compound; symmetry; case; functional; remark; result; experimental value
CrMo3N4; No. 187; (11-20) face, slab thickness = 7.0 Å; MACE-MPA-0 (machine-learned potential); -; surface energy 2.02 J/m²; -
Al2Ga4PAs5; No. 156; -; DFT-PBEsol; -; "lattice constant a 3.967 Å; lattice constant c 19.64 Å"; -
BiSbBr6; No. 5; -; PBEsol0; doubtful: it includes the strain energy of another functional's geometry; energy of mixing from BiBr3 and SbBr3 in the C2/m structure 0.196 meV/atom; -
L12 Fe3Ga; Pm-3m; (111) surface, 8.4 Å film; DFT-r2SCAN; -; "density of states within about 0.2 eV of the Fermi level 0.692 states/eV per atom; spin polarisation near the Fermi level -55.06 %; largest spin moment on one atom 2.856 μB"; -
La2Ni2In; P4/mbm; (100) surface, 15.0 Å film; PET-OMat-S (machine-learned potential); -; surface energy 0.95 J/m²; -
NbP; No. 109; -; DFT-PBE; -; volume 16.0 Å³ per atom; -
NiCoFe6B8; No. 6; -; DFT-PBEsol; -; magnetic moment 0.35 μB per atom; -
Al2Cd; No. 71; (100) face, slab thickness = 13.0 Å; DFT-PBE; doubtful: it includes the strain energy of another functional's geometry; surface energy 0.63 J/m²; -
ordered Cs0.5Rb0.5Cl0.5I0.5; No. 99; -; HSE06@PBE; -; "calculated widest gap near the Fermi level 5.064 eV; calculated gap between filled and empty levels 5.064 eV"; -
ordered In0.6Ga0.4P0.6As0.4; No. 44; -; DFT-PBEsol; -; "lattice constant a 4.078 Å; lattice constant b 4.089 Å; lattice constant c 29.05 Å; density 4.981 g/cm³; mean distance to the nearest neighbour 2.475 Å; shortest distance between two atoms 2.404 Å"; -
rock-salt HfN; Fm-3m; -; DFT (LDA); -; "lattice constant a 4.464 Å; density 14.38 g/cm³; mean distance to the nearest neighbour 2.232 Å; mean distance from N to its 6 nearest neighbours 2.232 Å"; a = 4.518 Å (fcc), density 14 g/cm³ (theoretical density)
ZnSiBi2; No. 160; (11-20) face, slab thickness = 6.8 Å; DFT-PBE; -; calculated band gap 0.00 eV; -